When Mn2Ni3Zn [#123] is calculated with DFT-r2SCAN, the magnetisation is 1.58 T and the spin polarisation at Fermi level is -10 %.
We ran DFT-r2SCAN on La10Ga3Sb3 [#189] and found that its magnetisation is 0.12 T and its spin polarisation at Fermi level is 33 %.
We ran DFT-r2SCAN on PdRu2O6 [P321] and found that its magnetisation is 0.001 T and its spin polarisation at Fermi level is -46 %.
We ran DFT-r2SCAN on Zr6NiZn5 [#71] and found that its magnetisation is 0.11 T and its spin polarisation at Fermi level is -42 %.
We ran r²SCAN+rVV10 on CaLa2N [#160] and found that its magnetisation is 0.089 T and its spin polarisation at Fermi level is -6 %.
When Cu2PuBr8 [C2/m] is calculated with r²SCAN+U+rVV10, the magnetisation is 0.14 T.
We ran r²SCAN+rVV10 on Fr2LiGdCl6 [Fm-3m] and found that its magnetisation is 0.28 T.
We ran DFT-r2SCAN on TiV3Mn4 [Pmmm] and found that its magnetisation is 0.16 T and its spin polarisation at Fermi level is -24 %.